{"formula": "amorphous SiO2 film surface with an areal OH density of 4.1/nm²", "case": "tricarbonyl(cycloheptatriene)molybdenum adsorbed on a full inhibitor layer of bis(dimethylamino)dimethylsilane (bound by SiMe2(NMe2)2 + H* → SiC4H12N* + C2H7N; 2.1 per nm²), less one molecule per cell,, 1.45 nm² supercell", "xc": "transition-state theory on r²SCAN+rVV10", "remark": "not checked against measurements; one patch of a glass that a learned potential made; the reference layer relaxed to a lower form; the slab has a lower form; with estimated vibrations", "Arrhenius activation energy E_a,des for desorption of the intact molecule, T = 250 °C [eV]": 0.69, "log10 of the attempt frequency for molecular desorption in s⁻¹ at 250 °C": 17.9, "log10 of the first-order rate constant for molecular desorption in s⁻¹ at 150 °C": 9.7, "log10 of the first-order rate constant for molecular desorption in s⁻¹ at 250 °C": 11.3, "log10 of the first-order rate constant for molecular desorption in s⁻¹ at 350 °C": 12.3}